{"formula": "orthorhombic AlAs3Ga2InSb", "sg": "Amm2, no. 38", "case": "+4.5% equibiaxial strain in (001), other strain components zero", "xc": "r2SCAN", "remark": "without LO-TO splitting", "maximum zone-center phonon frequency (no LO-TO splitting) [cm^-1]": 287}
{"formula": "tetragonal AsCa2CsRbSb", "sg": "P4mm, no. 99", "xc": "PET-OMAD-S (machine-learned potential)", "remark": "without LO-TO splitting", "maximum zone-center phonon frequency (no LO-TO splitting) [cm^-1]": 207}
{"formula": "triclinic AgCuGa2S2Se2", "sg": "P1, no. 1", "xc": "MACE-MPA-0 (machine-learned potential)", "remark": "without LO-TO splitting", "maximum zone-center phonon frequency (no LO-TO splitting) [cm^-1]": 302}
{"formula": "MnFe2Si", "sg": "Fm-3m", "case": "-0.75% uniaxial strain along [001]", "xc": "HSE06", "remark": "doubtful; without LO-TO splitting", "maximum zone-center phonon frequency (no LO-TO splitting) [cm^-1]": 281}